First-principles data

With r2SCAN meta-GGA, we obtain for orthorhombic strontium vanadium oxide (Sr3VO6) in #36 a modulus of rigidity of 28 GPa and a tensile modulus of 74 GPa.
Calculations on orthorhombic manganese vanadium oxide (MnV2O5) in #63 with r2SCAN+U yield a modulus of rigidity of 65 GPa and a tensile modulus of 173 GPa.
Calculations on triclinic strontium metasilicate (SrSiO3) in #2 with r2SCAN meta-GGA yield a modulus of rigidity of 36 GPa and a tensile modulus of 93 GPa.
With r2SCAN+rVV10, we obtain for Cs2HgGeTe4 in I-42m a modulus of rigidity of 9 GPa and a tensile modulus of 24 GPa.
Calculations on orthorhombic intermetallic TiPt4Zn3 in #51 with r2SCAN meta-GGA yield a modulus of rigidity of 72 GPa and a tensile modulus of 194 GPa.
With r2SCAN meta-GGA, we obtain for Li2ZnGeSe4 in Pc a modulus of rigidity of 18 GPa and a tensile modulus of 46 GPa.
Calculations on tetragonal intermetallic CsAgSn3 in #107 with r2SCAN+rVV10 yield a modulus of rigidity of 18 GPa and a tensile modulus of 47 GPa.
With r2SCAN meta-GGA, we obtain for tetragonal neodymium copper germanide (NdCu2Ge2) in #139 a modulus of rigidity of 62 GPa and a tensile modulus of 156 GPa.
With r2SCAN meta-GGA, we obtain for monoclinic barium cadmium germanide (Ba2CdGe3) in #12 a modulus of rigidity of 31 GPa and a tensile modulus of 75 GPa.
Calculations on MgPt8 in I4/mmm with r2SCAN meta-GGA yield a modulus of rigidity of 88 GPa and a tensile modulus of 236 GPa.
Calculations on orthorhombic Cu2BS3 in #36 with r2SCAN meta-GGA yield a modulus of rigidity of 36 GPa and a tensile modulus of 97 GPa.
With r2SCAN meta-GGA, we obtain for trigonal strontium iridium oxide (Sr4Ir2O9) in #164 a modulus of rigidity of 54 GPa and a tensile modulus of 139 GPa.